Simulation summary

Calculations on OsRhIr6 intermetallic in Fm-3m with DFT (r2SCAN) yield a crystal density of 21.27 g cm⁻³, an E_hull (compound itself excluded from the hull) of 21 meV atom⁻¹, a cohesive energy E_c of 7.04 eV per atom and a N(E_F) of 0.94 per eV per atom.

Calculations on ScTi2S4Cl3 in P-3 with r²SCAN+D4 yield a crystal density of 2.59 g cm⁻³ and an E_hull (compound itself excluded from the hull) of 28 meV atom⁻¹.